First-principles data

Cs2Sn3S6 [C2/m, #12], gap: HSE06, wavelength: 490, thickness: 500 / r2SCAN with independent particles and HSE06's gap, at long wavelengths / independent-particle refractive index in the long-wavelength limit: 2.60 / long-wavelength birefringence in the independent-particle approximation: 0.402
SrP [Immm, #71], gap: own, wavelength: 589, thickness: 500 / r2SCAN with independent particles and r2SCAN's gap, at long wavelengths / independent-particle refractive index in the long-wavelength limit: 2.65 / long-wavelength birefringence in the independent-particle approximation: 0.382
RbTaO2Cl2 [P4/mmm, #123], gap: HSE06, wavelength: 589, thickness: 500 / r2SCAN+rVV10 with independent particles and HSE06's gap, at long wavelengths / independent-particle refractive index in the long-wavelength limit: 1.91 / long-wavelength birefringence in the independent-particle approximation: 0.087
dicalcium nitride hydride [R-3m, #166], gap: HSE06, wavelength: 589, thickness: 500 / r2SCAN with independent particles and HSE06's gap, at long wavelengths / independent-particle refractive index in the long-wavelength limit: 2.15 / long-wavelength birefringence in the independent-particle approximation: 0.066
NbTeI [R3m, #160], gap: G0W0, wavelength: 1064, thickness: 500 / r2SCAN+rVV10 with independent particles and G0W0's gap, at long wavelengths / independent-particle refractive index in the long-wavelength limit: 3.73 / long-wavelength birefringence in the independent-particle approximation: 0.061
BaSbO3 [R-3, #148], gap: HSE06, wavelength: 589, thickness: 500 / r2SCAN+rVV10 with independent particles and HSE06's gap, at long wavelengths / independent-particle refractive index in the long-wavelength limit: 2.36 / long-wavelength birefringence in the independent-particle approximation: 0.015
RbNbS3 [Cmc2_1, #36], gap: HSE06, wavelength: 589, thickness: 500 / r2SCAN with independent particles and HSE06's gap, at long wavelengths / independent-particle refractive index in the long-wavelength limit: 2.61 / long-wavelength birefringence in the independent-particle approximation: 0.655
NaLiBe2F6 [C2/c, #15], gap: G0W0, wavelength: 157, thickness: 500 / r2SCAN with independent particles and G0W0's gap, at long wavelengths / independent-particle refractive index in the long-wavelength limit: 1.32 / long-wavelength birefringence in the independent-particle approximation: 0.003
LiSrP [Pnma, #62], gap: HSE06, wavelength: 589, thickness: 500 / r2SCAN+rVV10 with independent particles and HSE06's gap, at long wavelengths / independent-particle refractive index in the long-wavelength limit: 2.66 / long-wavelength birefringence in the independent-particle approximation: 0.040
KCuHfS3 [Cmcm, #63], gap: HSE06, wavelength: 589, thickness: 500 / r2SCAN with independent particles and HSE06's gap, at long wavelengths / independent-particle refractive index in the long-wavelength limit: 2.54 / long-wavelength birefringence in the independent-particle approximation: 0.360
Sr6HgRe12O48 [P422, #89], gap: HSE06, wavelength: 420, thickness: 500 / r2SCAN with independent particles and HSE06's gap, at long wavelengths / independent-particle refractive index in the long-wavelength limit: 1.82 / long-wavelength birefringence in the independent-particle approximation: 0.003
MgTeCl6 [R3, #146], gap: G0W0, wavelength: 226, thickness: 500 / r2SCAN+rVV10 with independent particles and G0W0's gap, at long wavelengths / independent-particle refractive index in the long-wavelength limit: 1.99 / long-wavelength birefringence in the independent-particle approximation: 0.044